Mg4CdS3Se2 [R3m] was studied in DFT (PBEsol), where its ΔHf equals -1.20 eV per atom. Within r2SCAN meta-GGA, Ag5Sn3 [C2/m, No. 12] is found to have a ΔHf of 0.12 eV per atom. Pd3Ni7 [C2/m, No. 12] was studied in PET-OMat-S (machine-learned potential), where its ΔHf equals 0.03 eV per atom. Within DFT (PBEsol), NbFe2Al [P4/mmm] is found to have a ΔHf of -0.32 eV per atom. Within DFT (PBEsol), AgCdSbS4 [I-4] is found to have a ΔHf of -0.21 eV per atom. La3ScTi5Ga6 [F222, No. 22] was studied in MACE-MPA-0 (machine-learned potential), where its ΔHf equals -0.37 eV per atom. BaRh3Zn2 [P6/mmm, No. 191] was studied in DFT-LDA, where its ΔHf equals -0.28 eV per atom. Ta4MoIr3 [I4/mmm] was studied in HSE06 hybrid DFT (remark: doubtful: it includes the strain energy of another functional's geometry), where its ΔHf equals -0.46 eV per atom. Ba2PdTe [R-3m, No. 166] was studied in DFT (PBEsol), where its ΔHf equals -0.98 eV per atom. Within rev-vdW-DF2, ZrPt2SSe5 [Cm, No. 8] is found to have a ΔHf of -0.71 eV per atom. Within HSE06 hybrid DFT, SrTlO6I [P312] (remark: doubtful: two programs disagree under PBEsol) is found to have a ΔHf of -1.13 eV per atom. Al3InS4F4 [P3m1, No. 156] was studied in rVV10, where its ΔHf equals -1.95 eV per atom. Mo2B [P-31m, No. 162] was studied in SevenNet-l3i5 (machine-learned potential), where its ΔHf equals -0.22 eV per atom. Experimentally, Mo2B (tetragonal, I4/mcm) has a formation enthalpy of -106.8 kJ/mol. Within RPA@PBEsol, MoVSSe3 [P3m1, No. 156] (remark: doubtful: it includes the strain energy of another functional's geometry) is found to have a ΔHf of -0.70 eV per atom. Ta2O5 [Cmmm] (started as P2/m) was studied in DFT-LDA (remark: doubtful: it includes the strain energy of another functional's geometry), where its ΔHf equals -3.16 eV per atom. When Ta2O5 (β) is measured, the formation enthalpy is -489 kcal/mol (powder, 298.15 K, combustion bomb calorimetry). Hf2RuPdP2 [Ama2, No. 40] was studied in MACE-MPA-0 (machine-learned potential), where its ΔHf equals -0.63 eV per atom.